Computed values

Task: estimate the HSE06 ΔSCF result for the mean line of the regular Hf atoms inside the amorphous HfO2 in a stack of HfO₂/nitrided SiO₂/Si(001) (remark: one small model of the interface).
Answer: difference of the Hf 4f binding energy from that of gaseous HfF4 (the solid's counted from the valence band maximum of Si, and the gas's from the vacuum level) -8.55 eV

Q: What does r2SCAN ΔSCF give for a Hf atom (bonded to 6 O at 2.01 to 2.23 Å and 1 Pt at 3.43 Å; 2.2 Å from the defect's centre; 2.6 Å into the monoclinic HfO2(010) from the electrode's outer plane) at an O vacancy (4.1 Å into the monoclinic HfO2(010) from the electrode's outer plane) in a stack of monoclinic HfO₂(010) with platinum(111) top and bottom electrodes (remark: atoms' shifts narrowly missed their lab check; one small model of the interface; atoms move off their sites; the defect has rebonded away from its first site; the oxide's binding energies are probably too high)?
A: The difference of the Hf 4f binding energy from that of gaseous HfF4 (the solid's counted from the Fermi level, and the gas's from the vacuum level) is -9.10 eV.

Task: estimate the r2SCAN ΔSCF result for a Hf atom (bonded to 6 O at 1.99 to 2.27 Å; 3.4 Å from the defect's centre; 3.5 Å into the monoclinic HfO2(010) from the electrode's outer plane) at La on Hf's site (2.8 Å into the monoclinic HfO2(010) from the electrode's outer plane) in a stack of monoclinic HfO2(010) between TiN(001) electrodes with 3.7 more O per nm² (remark: atoms' shifts narrowly missed their lab check; one small model of the interface; the oxide's binding energies are probably too high).
Answer: difference of the Hf 4f binding energy from that of gaseous HfF4 (the solid's counted from the Fermi level, and the gas's from the vacuum level) -8.98 eV

Q: What does LAK ΔSCF on r2SCAN geometries give for a Hf atom (bonded to 5 O at 2.08 to 2.18 Å and 1 W at 3.15 Å; 4.3 Å from the defect's centre; 3.0 Å into the monoclinic HfO2(010) from the electrode's outer plane) at N on O's site (1.5 Å outside the electrode's outer plane) in a stack of monoclinic HfO₂(010) with tungsten(110) top and bottom electrodes (remark: atoms' shifts narrowly missed their lab check; one small model of the interface; atoms move off their sites; a final state screened by an electron from the metal, up to 1 eV under the poorly screened one; the oxide's binding energies are probably too high)?
A: The difference of the Hf 4f binding energy from that of gaseous HfF4 (the solid's counted from the Fermi level, and the gas's from the vacuum level) is -8.83 eV.

Q: What does PBEsol ΔSCF on r2SCAN geometries give for a Hf atom (bonded to 4 O at 1.96 to 2.34 Å, 1 Al at 3.05 Å and 1 La at 3.33 Å; bonded to the added La; 2.8 Å into the monoclinic HfO2(001) from the electrode's outer plane) at La on Ti's site (0.5 Å outside the electrode's outer plane) in a stack of Ti₃AlC(001)/monoclinic HfO₂(001)/Ti₃AlC(001) (remark: atoms' shifts narrowly missed their lab check; one small model of the interface; atoms move off their sites; the stack's own moments are left out; a final state screened by an electron from the metal, up to 1 eV under the poorly screened one; the oxide's binding energies are probably too high)?
A: The difference of the Hf 4f binding energy from that of gaseous HfF4 (the solid's counted from the Fermi level, and the gas's from the vacuum level) is -8.98 eV.

Task: estimate the HSE06 ΔSCF result for an added Hf atom (bonded to 6 O at 2.04 to 2.22 Å; 3.7 Å into the bixbyite In2O3 from the interface) at Hf on In's site with added H (charge +2; 3.6 Å into the bixbyite In2O3 from the interface) in a stack of non-crystalline Al₂O₃ on (001)-oriented In₂O₃ in the bixbyite structure (remark: atoms' shifts narrowly missed their lab check; one small model of the interface).
Answer: difference of the Hf 4f binding energy from that of gaseous HfF4 (the solid's counted from the valence band maximum of bixbyite In2O3, and the gas's from the vacuum level) -10.88 eV